Sc<sub>8</sub>Pt<sub>4</sub>Cu<sub>2</sub>ZnCd (P2/m, #10)
functional: optPBE-vdW
calculated bandgap energy: 0.00 eV

RbZnP (P-6m2)
functional: LDA
calculated bandgap energy: 0.68 eV

InSnTe<sub>2</sub> (P4/mmm, #123)
functional: HSE06
calculated bandgap energy: 0.00 eV

Y<sub>3</sub>Fe<sub>2</sub>Au (P4/mmm, #123)
functional: HSE06
calculated bandgap energy: 0.00 eV

Zr10CrW (P-1), -1.6% biaxial strain in the (001) plane
functional: HSE06
calculated bandgap energy: 0.00 eV

Cs2YScS4 (P-3m1)
functional: PBEsol
calculated bandgap energy: 1.75 eV

GaB4As3PSb (P1), at 12 GPa
functional: r²SCAN0
calculated bandgap energy: 2.19 eV

TaPt<sub>3</sub>Se<sub>6</sub>Te<sub>2</sub> (P3m1, #156)
functional: HSE06+D3(BJ)
calculated bandgap energy: 0.00 eV

Mg<sub>3</sub>Zn<sub>3</sub>S<sub>5</sub>Se (P1, #1), +1.2% [100] uniaxial strain
functional: HSE06
calculated bandgap energy: 3.67 eV

SnSb<sub>2</sub>O<sub>6</sub> (C2/c, #15)
functional: SOGGA11
calculated bandgap energy: 0.00 eV

Sn<sub>4</sub>N<sub>5</sub> (C2/m, #12)
functional: WC
calculated bandgap energy: 0.00 eV

Pb<sub>3</sub>SnSe<sub>2</sub>Te<sub>2</sub> (R3m, #160)
functional: PBEsol
calculated bandgap energy: 0.21 eV